Computed values

rev-vdW-DF2 gives a parallel bilayer of BN midway between Ab Bc and Ab Ca stacking (biaxial strain of +4%, stacking sequence read from the bottom up, capital letters denote anions) (remark: not checked against measurements; sensitive to the choice of valence shells) an energy relative to Ab Bc stacking of 4.99 meV per unit cell and an interlayer distance between facing atomic planes of 3.330 Å.